A Mo-on-Ti substitution in PZT 50/50 in R3m was studied in r²SCAN, where its Bader charge of the Mo atom in charge state +2 equals 2.91 e, its Bader charge of the Mo atom in charge state +1 equals 2.64 e, its Bader charge of the Mo atom in charge state 0 equals 2.36 e and its Bader charge of the Mo atom in charge state -1 equals 2.02 e.
A Mo-on-Si substitution in 3C-silicon carbide in F-43m was studied in r²SCAN, where its Bader charge of the Mo atom in charge state +2 equals 1.79 e, its Bader charge of the Mo atom in charge state +1 equals 1.63 e and its Bader charge of the Mo atom in charge state 0 equals 1.44 e.
Mo in an interstitial position in tetragonal PTO in P4mm was studied in r²SCAN, where its Bader charge of the Mo atom in charge state +6 equals 2.61 e, its Bader charge of the Mo atom in charge state +5 equals 2.34 e, its Bader charge of the Mo atom in charge state +4 equals 2.08 e and its Bader charge of the Mo atom in charge state +2 equals 1.47 e.
Mo in an interstitial position in α-aluminium fluoride in R-3c was studied in r²SCAN, where its Bader charge of the Mo atom in charge state -2 equals -0.82 e.